Compound; Space group; System; Theory; (−/2−) charge transition level above the VBM [eV]; (2−/3−) charge transition level above the VBM [eV]
4H-SiC; P63mc, No. 186; C self-interstitial complexed with F in an interstitial position (C_i–F_i); r²SCAN; 2.31; 2.70